Computed values

When CsCuSe (Cmcm) is calculated with PBEsol, the lattice constant a is 5.440 Å, the lattice constant b is 15.29 Å, the c-axis length is 5.109 Å, the ρ is 4.303 g cm⁻³ and the avg. NN distance rNN is 2.709 Å. We ran GW (G₀W₀@PBEsol) on monoclinic Ba2La2O5 (P21/c) (remark: doubtful: the step to a band edge, which was taken from another method's bands, may not hold here) and found that its calculated lowest direct bandgap is 5.512 eV. We ran vdW-DF2 on InAl3N2As2 (R3m) and found that its heat of formation is -0.60 eV atom⁻¹. We ran PET-OMAD-S+D3(BJ) (machine-learned potential) on monoclinic MgV2O2F8 (C2/m) (biaxially strained by -1% in the (001) plane) and found that its strain energy is 0.705 meV atom⁻¹ and its mean biaxial stress (tension positive) is -0.825 GPa. We ran SevenNet-l3i5 (machine-learned potential) on Rb2AgRuF6 (Fm-3m) and found that its atomic volume is 17.7 A^3/atom. When tetragonal Ba2PtO2F2 (I4/mmm) is calculated with PBEsol, the atomic volume is 17.0 A^3/atom. When hexagonal YIrAl (P-62m) is calculated with r2SCAN (remark: without LO-TO splitting), the maximum zone-center phonon frequency (no LO-TO splitting) is 315 cm-1. When Ge4H6Cl10Si4 (P-1) is calculated with GLLB-SC, the calculated energy gap is 6.08 eV.